Computed values

At the r²SCAN molecular dynamics level, one impact of a neutral 25 eV Kr atom on bare monoclinic HfO2(-111) (incident along the normal, aimed at a point 0.1 Å from the highest Hf atom, on a line that passes 1.69 Å from O at the top and 0.10 Å from Hf 0.9 Å below the top, slab at 0 K) (remark: the total energy wasn't well conserved; one trajectory, not a mean) shows a maximum O recoil energy in the slab of 3.12 eV and a maximum Hf recoil energy in the slab of 14.47 eV.